Simulation summary

- bismuth nickel indium oxide (Bi₁₂NiIn₃O₂₈) (space group P1), (111̄) face: DFT (r2SCAN) (remark: perhaps lowered by a distortion) E_surf 0.69 J m⁻²